Calculated properties

rhombohedral titanium molybdenum germanide TiMoGe (R3m, rhombohedral) by SevenNet-0 (machine-learned potential) → elastic constant C11 153.5 GPa, elastic constant C12 131.5 GPa, elastic constant C13 151.7 GPa, elastic constant C33 207.0 GPa, elastic constant C44 42.76 GPa
hexagonal lithium magnesium antimonide Li2MgSb (P63/mmc, hexagonal) by DFT (PBEsol) (remark: doubtful: the cell is unstable against strain in DFT) → elastic constant C11 31.76 GPa, elastic constant C12 55.19 GPa, elastic constant C13 9.43 GPa, elastic constant C33 57.79 GPa, elastic constant C44 13.96 GPa
hexagonal Rb3Cl2I (P-6m2, hexagonal) by MACE-MPA-0+D3(BJ) (machine-learned potential) → elastic constant C11 16.15 GPa, elastic constant C12 16.58 GPa, elastic constant C13 8.60 GPa, elastic constant C33 35.37 GPa, elastic constant C44 9.50 GPa
trigonal Sn3Si2C3 (P3m1, trigonal) by PET-OMat-S (machine-learned potential) → elastic constant C11 157.8 GPa, elastic constant C12 56.18 GPa, elastic constant C13 15.84 GPa, elastic constant C33 87.58 GPa, elastic constant C44 -9.68 GPa
AuAlTe2 (R-3m) by PET-MAD-S 1.6 (machine-learned potential) → elastic constant C11 103.0 GPa, elastic constant C12 55.41 GPa, elastic constant C13 52.83 GPa, elastic constant C33 95.65 GPa, elastic constant C44 -60.83 GPa
tetragonal Fe-Co-Au compound Fe2CoAu (P4/mmm, tetragonal) by DFT (PBE) (remark: doubtful: the cell is unstable against strain in DFT) → elastic constant C11 157.6 GPa, elastic constant C12 183.5 GPa, elastic constant C13 137.7 GPa, elastic constant C33 206.0 GPa, elastic constant C44 86.77 GPa
hcp Na by PET-MAD-S 1.6 (machine-learned potential) → elastic constant C11 7.50 GPa, elastic constant C12 10.05 GPa, elastic constant C13 3.38 GPa, elastic constant C33 14.43 GPa, elastic constant C44 1.46 GPa
Ni (Fm-3m) by DFT (PBE) (remark: doubtful) → elastic constant C11 281.6 GPa; vs experiment: C11 245 GPa (single crystal, 300 K)
cubic osmium aluminum gallium oxide Os4AlGaO8 (F-43m, cubic) by PET-OMat-S (machine-learned potential) → elastic constant C11 174.2 GPa, elastic constant C12 113.4 GPa, elastic constant C44 -36.67 GPa
trigonal ScBN2 (P3m1, trigonal) by DFT (PBE) (remark: doubtful: the cell is unstable against strain in DFT) → elastic constant C11 -15630 GPa, elastic constant C12 15920 GPa, elastic constant C13 140.0 GPa, elastic constant C33 392.6 GPa, elastic constant C44 -1543 GPa
antiperovskite YPd3B by PET-OMat-S (machine-learned potential) → elastic constant C11 220.6 GPa, elastic constant C12 97.61 GPa, elastic constant C44 -3.15 GPa
rhombohedral PbHgSeTe (R3m, rhombohedral) by PET-OMat-S (machine-learned potential) → elastic constant C11 36.89 GPa, elastic constant C12 27.92 GPa, elastic constant C13 26.60 GPa, elastic constant C33 36.14 GPa, elastic constant C44 -0.86 GPa